Simulation summary

Compound; Symmetry; Case; Theory; Remark; Result
BaFe₂B₂O₇; Cmcm, orthorhombic; -; DFT-r2SCAN; -; largest local magnetic moment (spin contribution) 3.980 Bohr magnetons
Ba₃MnO₄F; C2/c, monoclinic; -; PBE+U; -; magnetic moment 0.44 μB per atom
BiVTe₄; P2/m, monoclinic; -3.6% biaxial strain in the (001) plane; PET-OMat-S (machine-learned potential); doubtful: it relaxed to a cell whose proportions differ from the given one's by over 8%; "E_strained − E_unstrained 11.25 meV atom⁻¹; average in-plane stress (tensile positive) -1.678 GPa"
GaAl₂; P3̄m1, trigonal; -; SevenNet-l3i5 (machine-learned potential); "doubtful: it relaxed to a cell whose proportions differ from the given one's by over 8%; without LO-TO splitting"; maximum zone-center phonon frequency (no LO-TO splitting) 221 cm^-1
tetragonal PbTiO₃; P4mm, tetragonal; +1.6% uniaxial strain along [110]; DFT-PBE; doubtful; electron effective mass 0.81 m_e
LuAlZrO₅; Amm2, orthorhombic; at 6 GPa; DFT-r2SCAN; -; calculated band-gap energy 4.02 eV
LiNaClBr; R3m, rhombohedral; -3% biaxial strain in the (0001) plane; DFT-PBE; -; "a-axis length 3.834 Å; c 19.93 Å; ρ 2.852 g cm⁻³; average nearest-neighbor distance 2.702 Å; minimum first-shell distance around Cl 2.651 Å; longest Cl–neighbour distance in the first coordination sphere 2.792 Å"
ZrGeO₄; P4̄m2, tetragonal; -; DFT (LDA); -; calculated band-gap energy 0.86 eV